First-principles data

Within HSE, AlAs₃Ga₄N₂ [C2, #5] (under 16 GPa pressure) is found to have a d_max from Ga to its first coordination shell of 1.938 Å and a volumetric change of -11.02 %.